First-principles data

La-for-Hf substitution at the (010)-plane 180° ferroelectric domain wall in o-phase (Pca2_1) Hf<sub>0.5</sub>Zr<sub>0.5</sub>O<sub>2</sub>, with the tetragonal pattern reversed and the polar layers in register, which is locally Pbca, cations ordered in planes that alternate along c, at +1% biaxial strain across the polar axis, charge -1, defect at (0, 0, 0) of the non-polar parent's cell, one defect per 53 Å² of wall by PBEsol on r2SCAN+rVV10 geometries (remark: not checked against measurements; uncorrected for its images' field, which can attract the wall) → binding energy to the wall (positive if they attract) 0.080 eV, size of its energy difference between the two domains 0.000 eV
gas-phase DEA reaction CF<sub>3</sub>CF=CHF + e⁻ → CF<sub>3</sub>CCHF + F⁻, parent molecule: (Z)-1,2,3,3,3-pentafluoropropene by ωB97M-V//ωB97X-D3(BJ) (remark: not checked against measurements) → thermochemical threshold energy at 0 K 1.93 eV